Computed values

crystal	symmetry	case	functional	EA [eV]
monoclinic CaSe2O5 (calcium diselenite)	C2/c, No. 15	(001) facet, 10.7 Å film	r2SCAN	3.00